Computed values

* PtSnVSe6 (space group No. 8), free-standing 2D crystal, 1-layer-thick film: rVV10 net magnetic moment μ 0.11 μ_B/atom